- GaCrO$_3$ in R$\bar{3}$, temperature: 600: Boltzmann equation in r2SCAN+U mean width of the phonons, as a share of their frequency, at 600 K by the Boltzmann equation in r2SCAN+U 2.71 %, share of the lattice thermal conductivity that is tunnelling between modes at 600 K by the Boltzmann equation in r2SCAN+U 6.68 %